Computed values

[GAM] BaZnO2 (barium zinc oxide) (space group Pna2_1, No. 33), (1 0 0) facet, 9.5 Å thick film (remark: doubtful: it includes the strain energy of another functional's geometry): surface energy = 0.5 J/m2
[PBEsol] CoAl3 intermetallic (space group P6_3/mmc, No. 194), (0001) facet, 3.7 Å thick film: surface energy = 1.8 J/m2
[PET-OMat-S (machine-learned potential)] MgZr3Co2 intermetallic (space group P4/mmm, No. 123), (1 1 0) facet, 8.6 Å thick film: surface energy = 1.1 J/m2
[r2SCAN+D4] Ba3Sr4 intermetallic (space group I4/mmm, No. 139), (1 0 1) facet, 4.7 Å thick film: surface energy = 0.4 J/m2
[r2SCAN] BaPdGe3 (space group I4mm), (100) surface, 6.8 Å film: surface energy = 0.8 J/m2
[WC] 1T-Li2NiO2, (0001) facet, 4.9 Å thick film (remark: doubtful: it includes the strain energy of another functional's geometry): surface energy = 0.4 J/m2
[r2SCAN] HfZrCoSi2 (hafnium zirconium cobalt silicide) (space group C2/m, No. 12), (0 1 0) facet, 7.7 Å thick film: surface energy = 2.6 J/m2
[r2SCAN] Ba4PtAg2 (space group C2/m), (110) surface, 13.5 Å film: surface energy = 0.5 J/m2